Computed values

SiGe:S (F-43m, [S] = 1.5×10²¹ cm⁻³, 6.25% of the Ge sublattice), long-range-ordered alloy, regularly spaced neutral dopants, constrained to the pristine r2SCAN cell, no SO coupling by TASK on r²SCAN geometries (remark: not checked against measurements) -> calculated undoped host band gap 1.105 eV
ZnSe (F-43m) with Br on 3.12% of the Se sites (6.9×10²⁰ cm⁻³), periodic array of neutral dopants, at the undoped r2SCAN lattice, no spin-orbit coupling by TASK on r²SCAN geometries (remark: not checked against measurements) -> calculated undoped host band gap 2.813 eV